DFT results

Formula  System  Method  Remark  Thermodynamic charge transition level ε(+2/0) referenced to the GaAs valence band maximum [eV]  Thermodynamic charge transition level ε(+1/0) referenced to the GaAs valence band maximum [eV]
As dangling bond (backed by two Ga and one Al) with added NH2 near the interface of Al2O3 on As-terminated GaAs(001)  site in GaAs, distance to interface 2 = 1.0 Å, lower (001) face with As termination, next to Al2O3  HSE06  one site in one model; one charge is only metastable; a lower structure may be missing; the passivant also bonds to other atoms; includes a wider rearrangement of the stack; this method missed its lab check  -0.76  -1.57